r²SCAN+rVV10 gives one Fe atom on free-standing pristine monolayer GaS (at its deepest site) a distance from the sheet's mid-plane of 0.00 Å, a QTAIM charge of Fe of 0.02 e, a Hirshfeld spin moment of Fe of 1.92 μB, a total magnetic moment of 2 μB and a nearest-neighbor Fe–Ga distance of 2.40 Å. RPBE predicts that a Co self-adatom on Co(0001) with 25 at.% Zn in the outermost layer (remark: the added element's arrangement is assumed) has a nearest-neighbour distance to Co at the preferred adsorption site of 2.28 Å, an adatom height at the lowest-energy site, relative to the outermost atom of the clean surface of 1.32 Å, a Bader charge q in the most favorable site of 0.03 e and an absolute Hirshfeld spin moment of the adatom at its most stable site of 2.16 μB. optB88-vdW//rev-vdW-DF2 gives the reaction Cu(iPr-amd)* + H* → Cu* + HiPr-amd* on Cu(111) (HiPr-amd: N,N'-diisopropylacetamidine, iPr-amd: N,N'-diisopropylacetamidinate) (remark: the same calculation in rev-vdW-DF2 missed its lab check; the saddle is only one stage's, and another may be higher; DFT didn't follow the whole path) a reaction barrier referenced to the separately adsorbed reactants of 0.81 eV. B2GP-PLYP-D3(BJ)//ωB97X-D3(BJ) gives the gas-phase dissociative ionization e⁻ + AlF3(thf) → AlF3⁺ + THF + 2 e⁻ (thf: tetrahydrofuran) (remark: not checked against measurements) a thermodynamic threshold energy at 0 K of 16.09 eV. DD-PBE0 on r²SCAN geometries gives one Ca atom inserted into an a-C:H network containing 36% hydrogen (charge 0, mean over cells' lowest sites) (remark: not checked against measurements; the glass is a bond-switching model; the glass settled further in some cells; charge or spin leaves the guest in some cells; an electronic state is unsure) a solution energy relative to an isolated Ca atom of -0.77 eV. r²SCAN gives an O atom (bonded to 3 Ga; 3.51 Å from the defect) at interstitial H (charge +1; as a hydroxyl; nearest metals Zn at 2.3 Å, Ga at 2.5 Å, Zn at 2.6 Å, Ga at 2.7 Å and Zn at 3.4 Å) in amorphous InGaZnO4 (remark: such values missed their lab check; a learned potential made the glass) a ¹⁷O C_Q of 3.99 MHz and an electric field gradient asymmetry parameter of 0.68. rev-vdW-DF2 predicts that an ordered monolayer of the carboxylic acid C11H5F17O2 (R-COOH → RCOO* + H*, R = 1H,1H,2H,2H-perfluorodecyl, H* on a surface anion) on HfO2(-111) (monoclinic, clean surface) (remark: this kind of calculation missed its lab check) has a most favorable packing density by energy per molecule (2.29 or 3.44) of 2.29 molecules/nm². r²SCAN on HSE06 geometries predicts that As on Zr's site in monoclinic ZrO2 in P21/c (charge -2, spin 1/2, about C1 symmetry, nucleus: O with 3 Zr at 2.06 to 2.17 Å, 3.34 Å from the atom with the most spin) (remark: this charge is never the stable one) has a local spin population from Voronoi analysis of 0.034 electrons. PBE0-D3(BJ) predicts that the gas-phase reaction YCp2(SiH3) → YCp2 + SiH3 (remark: not checked against measurements) has a bond dissociation enthalpy at 298 K of 269.4 kJ/mol and a reaction entropy at 298 K and 1 bar of 139 J/(mol K). ωB97X-D3(BJ) predicts that the transition state of the gas-phase reaction Si(CH3)3(N(CH3)2) + SiH3OH → Si(CH3)3(OSiH3) + HN(CH3)2 (singlet path; second reactant: a molecular model of a lone silanol, in its smallest model; surface modeled: silica) has an imaginary frequency magnitude of 152 cm-1 and a total Hirshfeld charge of the reactant 1 fragment of 0.35 e. DD-PBE0 on HSE06 geometries gives Cr at the Ga position in alpha-GaN (charge +1, spin 1, about C3v symmetry, nucleus: Ga with 4 N at 1.94 to 1.96 Å, 6.07 Å from the atom with the most spin, mean of 6 alike) (remark: the isotropic part lacks core polarization) an isotropic hf interaction constant a of ⁶⁹Ga of 0.83 MHz and an axial hyperfine coupling constant b of ⁶⁹Ga (with A∥ = a + 2b) of 0.08 MHz. HSE06 on r²SCAN geometries gives an H atom (of a hydroxyl; nearest O at 0.972 and 2.03 Å; its O has Ga at 1.88 Å (which has 4 O), In at 2.13 Å (5 O)) at interstitial H (charge -1; as a hydroxyl; nearest metals Ga at 2.3 Å, In at 2.7 Å, Ga at 2.9 Å, In at 2.9 Å and Ga at 2.9 Å) in non-crystalline In–Ga–Zn oxide with [In]:[Ga]:[Zn] = 2:2:1 (remark: such values missed their lab check, which had only other elements; a learned potential made the glass; metals trap two of the electrons, and in HSE06 such forms are almost never as stable as charge +1) a C_Q (e²qQ/h) of ²H of 0.279 MHz and an electric field gradient asymmetry parameter of 0.09.